At the r²SCAN+D3(BJ) level, the (100) surface of SrO2 [Cmcm] (12.9 Å film) shows an ionization potential (IP) of 4.29 eV. At the rVV10 level, a sheet of TaMnTe2 [P21/c] (2 layers) shows a work function φ of 4.39 eV. At the HSE06 hybrid DFT level, a neutral Tl-on-Sb antisite (site 2 of 2) in AuTlSb [Pna21] (24-atom cell, from the pure elements) (remark: doubtful: it includes the strain energy of another functional's geometry) shows a formation enthalpy of 0.63 eV. According to HSE06 hybrid DFT, Co₅Ga [C2/m] has a formation enthalpy of -0.22 eV/atom. At the HSE06 hybrid DFT level, a Mn_Mo center in RbMo₃S₃ [P6₃/m] (Mn doping level: 8.33%) (remark: doubtful: the moment doesn't fit the electron count, so bands are partly filled on this k-mesh) shows a calculated energy gap between occupied and unoccupied states of 0.000 eV, a total spin magnetic moment of the cell of 2 μ_B and a maximum local spin moment of 3.565 μ_B. According to PET-OMAD-S (machine-learned potential), Pb substituting for Mg in MgZrRh [P4/nmm] (1 in 18) has a substitutional energy of 0.46 eV. At the vdW-DF-C09 level, a V_Cr (q = 0) center in MgFeCr₃AlO₈ [R3m] (28-site supercell) (remark: not the ground state) shows a DOS within ~0.4 eV of EF of 0.467 states/eV per atom, a spin polarization around the Fermi energy of 18.73 %, a total spin magnetic moment of the cell of 23.11 μ_B and a maximum local spin moment of 3.842 μ_B. At the OFR2 level, Tl substituting for Al in Ni4AlGe [Pmc21] (1 in 4) (remark: doubtful: it includes the strain energy of another functional's geometry) shows a substitutional energy of 2.75 eV. At the r2SCAN meta-GGA level, AgPdAuSn4 [P2/m] shows a ρ of 9.152 g/cm^3, a mean NN distance of 2.771 Å, a length of lattice vector a of 7.705 Å, a lattice parameter b of 4.421 Å, a cell parameter along the c axis of 9.772 Å and an interaxial angle β in the conventional cell of 105.0 °. At the PET-OMAD-S (machine-learned potential) level, a V_Ba (q = 0) center in BaPtZn [P6₃/mmc] (relative to the pure elements, supercell of 24 atoms) shows a formation enthalpy of 3.07 eV. According to DFT-LDA, Li3NbO4 [I-43m] (remark: doubtful: it includes the strain energy of another functional's geometry) has a formation enthalpy of -2.73 eV/atom. At the DFT-LDA level, a (001) slab of Ir₂Ni [Pnma] (slab thickness = 7.9 Å) shows a DOS within ~0.2 eV of EF of 1.754 states/eV per atom. At the r2SCAN meta-GGA level, a (100) slab of Ti₂Ag [I4/mmm] (slab thickness = 4.4 Å) shows a mean NN distance of 2.675 Å, a film thickness (nucleus to nucleus) of 3.474 Å and a minimum atomic pair distance r_min of 2.473 Å. At the mBEEF level, gamma-CuMoO4 [P-1] (remark: doubtful: it includes the strain energy of another functional's geometry) shows a formation enthalpy of -1.70 eV/atom. At the DFT (PBEsol) level, a V_W (q = 0) center in WPt₂Ni₂ [C2/m] (30-site supercell) shows a DOS within ~0.4 eV of EF of 1.118 states/eV per atom. According to r2SCAN meta-GGA, a (101) slab of ThCr2Si2-type BaRu₂As₂ [I4/mmm] (slab thickness = 11.8 Å) has a mean NN distance of 2.602 Å, a film thickness (nucleus to nucleus) of 10.64 Å and a minimum atomic pair distance r_min of 2.370 Å. According to optB88-vdW, TaAl [I41/amd] has a DOS within ~0.2 eV of EF of 0.576 states/eV per atom and an average Fermi velocity of 4.905 10⁵ m/s. According to r2SCAN meta-GGA, a Bi_S center in GeS₂ [I4̄2d] (substituted fraction x = 1/20) has a substitutional energy of 1.53 eV. At the HSE06 hybrid DFT level, the (100) surface of TiNb4Ge3 [I4/mcm] (10.1 Å film) (remark: doubtful: it includes the strain energy of another functional's geometry) shows a surface energy per unit area of 2.59 J/m^2. According to EV93, a (100) slab of Ag₅Sn [Cmmm] (slab thickness = 6.3 Å) has a work function φ of 3.63 eV. At the HSE06 hybrid DFT level, a Bi_As center in Cu₃AsTe₄ [I4̄2m] (substituted fraction x = 1/4) shows a substitutional energy of 0.05 eV. At the r2SCAN meta-GGA level, Se substituting for F (site 1 of 3) in Cs3YF6 [P-1] (1 in 18) shows a total spin magnetic moment of the cell of 0.999 μ_B and a maximum local spin moment of 0.524 μ_B. According to r²SCAN+SOC, Hg substituting for Cu (site 2 of 2) in Cu2I3 [Cc] (1 in 12) (remark: doubtful: it includes the strain energy of another functional's geometry) has a substitutional energy of -0.33 eV. At the vdW-DF3-opt1 level, the (010) surface of Sr2CaIr [Pnma] (4.8 Å film) (remark: doubtful: it includes the strain energy of another functional's geometry) shows a surface energy per unit area of 0.57 J/m^2.